Calculations on orthorhombic Ag2SiSeTe2 (Cmc2_1) with LC-ωPBE yield a theoretical E_gap of 5.8 eV.
Calculations on the (001) surface of Li3Ba2TaN4 (C2/c) (4.8 Å film) with BEEF-vdW yield an E_vac − E_CBM of 1.8 eV.
Calculations on rhombohedral BaIrGa2 (R-3m) with PET-OMat-S (machine-learned potential) yield a Hill-averaged shear modulus GH of 23.59 GPa, a Hill Young's modulus EH of 62.81 GPa, a single-crystal elastic constant C11 of 132.5 GPa, a single-crystal elastic constant C12 of 71.59 GPa, a single-crystal elastic constant C13 of 24.26 GPa and a single-crystal elastic constant C33 of 85.57 GPa.
Calculations on a neutral vacancy on the silicon sublattice (V(Si)) (site 4 of 4) in monoclinic Nb4IrPd3Si4 (Pm) (24-atom cell, chemical potentials of the pure elements) with HSE06 (remark: doubtful: it includes the strain energy of another functional's geometry) yield a formation enthalpy of 3.4 eV.